DFT results

Within DFT (r2SCAN), TaFe4Ga in F-43m (remark: metallic, and in good metals electrons carry most of the heat) is found to have a bulk over shear modulus of 1.71, a longitudinal sound speed of 5.27 km/s, a transverse sound speed of 3.02 km/s, a mean sound speed of 3.36 km/s, a Debye temperature of 426 K and a minimum lattice thermal conductivity of 1.1 W/(m K). Sc6CBi2 in Fm-3m was studied in DFT (r2SCAN), where its magnetisation equals 0.27 T and its spin polarisation at Fermi level equals -21 %. Within DFT (r2SCAN), Ta5Mo in C2/m is found to have a width of hyperbolic range of 0.00 eV and a mean interband ε2 from 800 to 2500 nm of 30. Ca3Ga2As4 in C2/c was studied in r2SCAN with spin–orbit coupling, where its valence spin splitting equals 0.00 meV, its valence spin splitting coefficient α equals 0.00 eV Å, its conduction spin splitting equals 0.00 meV and its conduction spin splitting coefficient α equals 0.00 eV Å. Y2Cr3O12 in P-1 was studied in r2SCAN with spin–orbit coupling, where its r2SCAN gap with the coupling equals 2.21 eV. La2Rh4GaSi3 in P-4m2 was studied in DFT (r2SCAN), where its states at the Fermi level equals 0.61 per eV per atom. Ru-99 Moessbauer spectrometry of Ca2NiRuSi2 in P-4m2 was studied in DFT (r2SCAN), where its isomer shift against Ru metal (Ru) equals -0.21 mm/s, its quadrupole coupling (Ru) equals -0.09 mm/s, its field gradient Vzz (Ru) equals -1.14 ×10²¹ V/m² and its field gradient's asymmetry (Ru) equals 0.00. ScMo in P4/nmm was studied in DFT (r2SCAN), where its plasma frequency equals 3.89 eV, its rms Fermi velocity equals 4.13 ×10⁵ m/s, its resistivity times mean free path equals 14.1 ×10⁻¹⁶ Ω m², its lowest plasma frequency equals 2.64 eV, its highest plasma frequency equals 4.39 eV and its resistivity times mean free path along best axis equals 11.5 ×10⁻¹⁶ Ω m².